Simulation summary

freestanding (010)-oriented HfO₂ thin film 3 cation layers thick, cut from the ferroelectric orthorhombic Pca2_1 phase, polar axis ∥ c, adsorbate-free / r2SCAN+rVV10 (remark: not checked against measurements; it may have no barrier to the lower form; only metastable) / interplanar spacing of cation planes 1 and 2, indexed from the surface with the higher vacuum energy level 2.699 Å / interplanar spacing of cation planes 2 and 3, indexed from the surface with the higher vacuum energy level 2.261 Å